First-principles data

a Si vacancy with 2 N in place of 2 C beside it near the interface of nitrided SiO2 on the polar faces of 4H-SiC, 3.2 Å into the 4H-SiC from interface 1, the Si face, (0001), of 4H-SiC against nitrided SiO2 by TASK (remark: one site in one model; shallow levels aren't counted; a broken-symmetry spin state) => stable charge with the Fermi level at the VBM of 4H-SiC 0.00 e, stable charge with the Fermi level at the CBM of 4H-SiC -2 e
interstitial C near the interface of Al2O3 on 4H-SiC(0001), 4.4 Å into the 4H-SiC from interface 1, the Si face, (0001), of 4H-SiC against Al2O3, bonded to 1 C + 2 Si at charge +2, bonded to 1 C + 3 Si at charge -2 by r²SCAN (remark: one site in one model; shallow levels aren't counted) => stable charge with the Fermi level at the VBM of 4H-SiC 2 e, stable charge with the Fermi level at the CBM of 4H-SiC -2 e